When WB2 (R-3m) is calculated with vdW-DF3-opt1, the DOS near EF (about ±0.4 eV) is 0.169 states/eV per atom.
We ran HSE06 on CuNi (P-6m2) ((1+1) SL) and found that its DOS near EF (about ±0.4 eV) is 0.454 states/eV per atom.
We ran r2SCAN on Li4Ni (I4/mmm) (remark: doubtful: the average over energy may be far from the value at the Fermi level itself, and can even change the other way) and found that its DOS near EF (about ±0.4 eV) is 0.593 states/eV per atom.
We ran r2SCAN on Zn2CrWN4 (P3m1) ((2+2) SL) and found that its DOS near EF (about ±0.4 eV) is 0.117 states/eV per atom.
We ran r2SCAN on CoNiSn (Cmcm) (remark: doubtful: the average over energy may be far from the value at the Fermi level itself, and can even change the other way) and found that its DOS near EF (about ±0.4 eV) is 0.534 states/eV per atom.
When HfSnPb (Amm2) (1 + 1 superlattice) is calculated with LDA, the DOS near EF (about ±0.4 eV) is 0.429 states/eV per atom.
We ran PBEsol on CrN (Pnma) and found that its DOS near EF (about ±0.4 eV) is 0.659 states/eV per atom.
We ran r2SCAN on Fe3Co (Pmmn) (remark: doubtful: it relaxed to a cell whose proportions differ from the given one's by over 8%) and found that its DOS near EF (about ±0.4 eV) is 0.676 states/eV per atom, its spin polarisation near the Fermi level is -61.48 % and its largest local magnetic moment (spin contribution) is 2.922 μ_B.
When TiCoNiAl2 (Pc) ((2+2) SL) is calculated with optPBE-vdW, the DOS near EF (about ±0.4 eV) is 0.908 states/eV per atom, the spin polarisation near the Fermi level is -9.00 % and the largest local magnetic moment (spin contribution) is 0.709 μ_B.
When A15 W3Si (Pm-3n) is calculated with PBEsol, the DOS near EF (about ±0.4 eV) is 0.434 states/eV per atom.
When AgCu2InBi2 (P-4m2) is calculated with SCAN, the DOS near EF (about ±0.4 eV) is 0.356 states/eV per atom.
When TaRu (P4/nmm) is calculated with HSE06, the DOS near EF (about ±0.4 eV) is 0.532 states/eV per atom.